Calculated properties

Compound	Theory	Remark	Result
gaseous [VMe4]2	PBE0-D3(BJ)	a ground state's spin is unsure	V-C distance (centre to ligand) 2.006 Å; intrinsic atomic orbital charge on the central V 1.33 e; Bader charge on the central V 1.74 e; distance between the two central atoms 4.957 Å
gaseous V(iPr)4	PBE0-D3(BJ)	-	V-C distance (centre to ligand) 2.019 Å; intrinsic atomic orbital charge on the central V 1.23 e; Bader charge on the central V 1.66 e